Q: What does optB88-vdW give for LaY5As6 in C2/m (remark: doubtful: it includes the strain energy of another functional's geometry)?
A: The formation energy is -1.65 eV per atom.

Q: What does PBEsol give for monoclinic lithium cerium bismuth arsenide Li6Ce2Bi3As in Cm, monoclinic?
A: The formation energy is -0.70 eV per atom.

Q: What does LDA give for Ca2SiGeO6 in Fm-3m?
A: The formation energy is -2.96 eV per atom.

Task: estimate the PBEsol result for TaRh in Pmma.
Answer: formation energy -0.47 eV per atom

Task: estimate the r2SCAN result for Cu4Mg2SiGeSe7S in Pm.
Answer: formation energy -0.64 eV per atom

Q: What does HSE06+D3(BJ) give for In6TeS2Se3 in Cm (remark: doubtful: it includes the strain energy of another functional's geometry)?
A: The formation energy is -0.58 eV per atom.

Q: What does PBEsol give for orthorhombic intermetallic V6CrOsRu4 in Immm, orthorhombic?
A: The formation energy is -0.26 eV per atom.

Q: What does MACE-MPA-0 (machine-learned potential) give for tetragonal ruthenium copper oxide Ru2CuO6 in P4_2/mnm, tetragonal?
A: The formation energy is -1.00 eV per atom.

Q: What does PBEsol give for monoclinic Sc6BiSb3Te2 in C2, monoclinic?
A: The formation energy is -1.03 eV per atom.

Task: estimate the PBEsol result for TaNbW4 in P-1.
Answer: formation energy -0.09 eV per atom

Q: What does vdW-DF-C09 give for monoclinic intermetallic La3RuSn in P2_1/m, monoclinic (remark: doubtful: it includes the strain energy of another functional's geometry)?
A: The formation energy is -0.47 eV per atom.

Task: estimate the r2SCAN+D3(BJ) result for orthorhombic Ta6Te3S in Amm2, orthorhombic.
Answer: formation energy -0.39 eV per atom